| formula | space group | case | theory | (001) out-of-plane strain [%] |
|---|---|---|---|---|
| MnZnTe₂ | P4̄m2, #115 | (001) in-plane biaxial strain of +0.75% | PBEsol | -0.944 |
| Sc6HgAlC2 | P4/mmm | -1.5% biaxial strain in the (001) plane | PBEsol | 0.701 |
| Ca₂CrO₄ | I4/mmm, #139 | (001) in-plane biaxial strain of +3% | PBE | -2.239 |
| Ca₂LaCP | P4mm, #99 | (001) in-plane biaxial strain of -0.75% | r²SCAN | 0.802 |
| Tl2MnGeTe4 | I-42m | +2.4% biaxial strain in the (001) plane | PBEsol | -1.726 |
| ordered Hf₁.₅Zr₀.₅CN | I4/mmm, #139 | (001) in-plane biaxial strain of -2.25% | r²SCAN | 0.966 |
| rutile SnO₂ | P4₂/mnm, #136 | (001) in-plane biaxial strain of +3% | LDA | -1.913 |
| Hf₂RuNi | P4/mmm, #123 | (001) in-plane biaxial strain of +1% | PBEsol | -1.065 |